When the N–N complex (N_O–N_O) in rutile GeO2 (charge -1, spin 1/2, about C1 symmetry, nucleus: N with 3 Ge at 1.82 to 1.83 Å, part of the defect, 2.7 Å from the atom with the most spin) is calculated with r2SCAN on HSE06 geometries, the quadrupolar coupling constant CQ for nitrogen-14 is -3.46 MHz and the ∫(ρ↑ − ρ↓) dV over the atom's Voronoi cell is 0.123 electrons.

When the band of the Au-Si stretch of Si bonded to Au and three C (mixed with the skeletal bend at Si bonded to Au and three C; one mode per cell) at the reacting site after the step SiMe3(NMe2) → SiMe3* + NMe2* on bare gold (111) substrate (1.2 nm² cell) is calculated with rev-vdW-DF2 (remark: such values missed their lab check in r2SCAN+rVV10; the real surface's full reconstruction is left out; the product may have lower forms), the vibrational frequency in the harmonic approximation is 292 cm-1.

When SiGe (F-43m) with O on 3.12% of the Ge sites (7.3×10²⁰ cm⁻³) (ordered alloy, periodic array of neutral dopants, at the undoped r2SCAN lattice, site symmetry mm2, no spin-orbit coupling) is calculated with HSE06 on r2SCAN geometries (remark: not checked against measurements), the ΔEC on doping, lowest sublevel of the split edge is -0.013 eV, the spectral weight (split conduction band edge, lowest level) is 82 %, the change in energy on doping of the second-lowest level arising from the conduction band edge splitting is 0.127 eV and the fraction of conduction-band-edge spectral weight in the second lowest of the split levels is 10 %.

When the etch step (*N)3SiF + HF(g) + NH3(g) → (*N)2SiF2 + *NH + NH3(g) (HF breaking the Si-N back bond, with NH3 as the proton's relay) on β-Si3N4(10-10) with NH2 and NH coverages of 4.5 and 4.5 nm⁻² (1.32 nm² cell) is calculated with transition-state theory on HSE06-D3(BJ)//r2SCAN+rVV10 (remark: r2SCAN+rVV10 missed its lab check on barriers), the log10 k (k in s⁻¹, reaction from the adsorbed state, 25 °C) is -10.7, the log10 k (k in s⁻¹, reaction from the adsorbed state, 250 °C) is -1.0 and the log10 k (k in s⁻¹, reaction from the adsorbed state, 600 °C) is 4.2.

We ran HISS on a Si dangling bond backed by two O and one Si near the SiO2/Si(111) interface (1.4 Å into the amorphous SiO2 from interface 1, total charge 0, reaction: Si-H → H in one of that atom's back bonds) (remark: one path at one site in one model; the bonds that change differ from those named; a lower spin state wasn't relaxed; the same calculation in HSE06 missed its lab check) and found that its ETS − EIS is 2.96 eV and its activation energy for the reverse reaction, Ea,r is 0.83 eV.

When the product complex of the gas-phase ligand exchange MoCl4 + Al(C2H5)3 → Mo(C2H5)Cl3 + Al(C2H5)2Cl (triplet) is calculated with ωB97X-D3(BJ), the Mo–Cl distance (bond broken in the reaction) is 2.52 Å, the Mo-Cl Mayer bond order (bond broken by the reaction) is 0.56, the Al–C distance (bond broken in the reaction) is 4.71 Å, the Al-C Mayer bond order (bond broken by the reaction) is 0.00, the d(Mo–C) for the bond formed by the reaction is 2.06 Å and the MBO of the Mo–C bond that forms in the reaction is 1.08.

We ran r2SCAN on HSE06 geometries on Ni on Al's site in wurtzite AlN (space group P63mc) (charge +1, spin 1, about C3v symmetry, nucleus: N with 1 Ni at 1.93 Å and 3 Al at 1.94 Å, 1.93 Å from the atom with the most spin) (remark: may be spin-contaminated) and found that its quadrupolar coupling constant CQ for nitrogen-14 is 4.58 MHz and its ∫(ρ↑ − ρ↓) dV over the atom's Voronoi cell is -0.074 electrons.

When cyclo-C(CH3)CH2CH2CH2CH adsorbed on the Hf/N-terminated HfN(100) surface is calculated with rev-vdW-DF2, the ΔZPE_ads is -0.08 eV, the Bader charge on the adsorbate (net) is -1.14 e, the Δφ on adsorption at 1.03 nm² per adsorbate is 0.41 eV and the highest-frequency harmonic mode of the adsorbate is 2968 cm-1.

We ran r2SCAN+rVV10 on an O atom (bonded to C, and to Al of the surface; O-C 1.17 Å, O-surface Al 2.05 Å; one of 2 alike) of intact adsorbed dicobalt hexacarbonyl tert-butylacetylene on clean (0001)-oriented α-Al2O3 surface (coverage 0.73 per nm²) (remark: a bond of the surface opens) and found that its height z (z = 0 at the top heavy atom of the adsorbate-free surface) is 2.2 Å.

We ran r²SCAN on the V_O+H complex in a-InGeO with In:Ge = 5:1 (charge +1, with H bonded to In at 1.90 Å, In at 2.20 Å, and 2.60 Å from the nearest O) (remark: a learned potential made the glass; this method's wavenumbers just missed their lab check) and found that its highest H vibrational frequency in the harmonic approximation is 1273 cm-1 and its Bader net charge on hydrogen is -0.48 e.

When an O atom (neighbours Ga at 1.82 Å (which has 4 O), Ga at 2.00 Å (4 O), In at 2.16 Å (6 O), In at 2.31 Å (6 O); 2.33 Å from the defect) at an O vacancy holding one H (charge +1; as H on metal; the missing O was bonded to 1 In and 2 Ga; nearest metals Ga at 1.9 Å, In at 2.2 Å, Ga at 2.4 Å, Ga at 2.9 Å and Ga at 3.5 Å) in a-In-Ga-O (cation ratio In:Ga = 1:1) is calculated with LAK on r2SCAN geometries (remark: such values missed their lab check; a learned potential made the glass), the ¹⁷O NMR quadrupolar coupling parameter C_Q is -3.37 MHz and the EFG tensor asymmetry is 0.17.

We ran PBE0-D3(BJ) on r2SCAN+rVV10 geometries on the reaction Si-O + HCl → Si-Cl + H-O of one molecule with one Si-O bond in borophosphosilicate glass with three B and two P to 14 Si (modelled as Si28B6P4O75) (at one 1.62 Å bond picked for a low transition state, with the attacked Si bonded to 4 O, and the leaving O to 2 Si at an angle of 137° to the bond) (remark: not checked against measurements; the glass is a bond-switching model) and found that its encounter complex energy relative to the infinitely separated molecule and glass is -0.55 eV.